Computed values

PET-OMAD-S (machine-learned potential) run on monoclinic GaIn3PdSr [Cm], -1.5% uniaxial strain along [010] finished: mean atomic volume = 22.7 Å³ per atom
PBEsol run on monoclinic Hg3Mg2Si4Sr2Zn [Cm] finished: mean atomic volume = 21.3 Å³ per atom